Simulation summary

amorphous Ga-Zn oxide (Ga:Zn = 1:1), O atom (neighbours Ga at 1.85 Å (which has 5 O), Ga at 1.97 Å (5 O), Zn at 2.00 Å (5 O)), defect-free, quenched sample 5, 1 eV broadening, energy scale calibrated to ZnO's measured peak by r2SCAN with a full core hole (remark: such values missed their lab check; a learned potential made the glass) -> photon energy at which the O K-edge absorption cross section first reaches 0.25 Mb 531.73 eV, centroid energy of the O K-edge absorption spectrum between 528 and 548 eV 538.88 eV, 1st peak energy in O K-XANES (of 2 peaks) 534.0 eV, position of the 2nd of 2 oxygen K-edge absorption peaks 538.8 eV